Calculated properties

HSE06 with spin–orbit coupling run on orthorhombic-I ZrO2 (space group Pbca), electrons finished: thermoelectric power (TEP) at 900 K with doping of 1e+18 per cubic centimetre = -769 μV/K, thermoelectric power (TEP) at 900 K with doping of 1e+19 per cubic centimetre = -571 μV/K, thermoelectric power (TEP) at 900 K with doping of 1e+20 per cubic centimetre = -373 μV/K, thermoelectric power (TEP) at 900 K with doping of 1e+21 per cubic centimetre = -180 μV/K
r²SCAN run on Gd3RuO7 (space group Cmc21) finished: specific heat c at room temperature = 0.323 J/g·K